formula & space group & case & lab value & theory & remark & result \\
\hline
zinc blende AlN with Er on 33.3% of the cation sites & - & stress-free, one quasi-random Al32Er16N48 cell & - & r²SCAN & not checked against measurements & a-axis lattice constant 4.643 angstrom \\
cubic boron phosphide & - & - & a = 4.538 Å (zincblende, 298 K) & GGA-PBEsol & - & cell parameter a 4.521 angstrom \\
Y3In5 & Cmcm, orthorhombic & short axis b, intermediate axis a, long axis c & - & r²SCAN & - & cell parameter a 9.887 angstrom; cell length b 8.055 angstrom; lattice constant c 10.366 angstrom \\
polar Pca2₁ phase of Hf0.5Zr0.5O2 with 3.12 cat.% Zn and compensating vacancies on 1.56% of O sites & - & stress-free, Zr16Hf15ZnO63 SQS supercell, one configuration & - & r2SCAN+rVV10 & not checked against measurements & a-axis lattice constant 5.243 angstrom; b-axis lattice constant 5.038 angstrom; c 5.076 angstrom \\